Calculated properties

Sn2(PO4)F (space group P-1) by r2SCAN+rVV10 => volume 15.8 Å³/atom
CaVN2 (space group P4/nmm, tetragonal) by r2SCAN => volume 12.8 Å³/atom